{"compound": "Bi6Se2S4Te3", "space_group": "Cm", "method": "GAM", "remark": "doubtful: it includes the strain energy of another functional's geometry", "mixing energy relative to Bi2Se2Te and Bi2S2Te in the R-3m structure [meV atom⁻¹]": 0.132}